Q: What does HSE give for Ru<sub>2</sub>CoSi (F-43m) (on the lattice of Fe2CoSi) (remark: doubtful)?
A: The B<sub>0</sub> is 422 GPa.

Q: What does revTPSS give for TaCrW (P-4m2) (remark: doubtful: it includes the strain energy of another functional's geometry)?
A: The ΔH<sub>f</sub> is 0.03 eV atom⁻¹.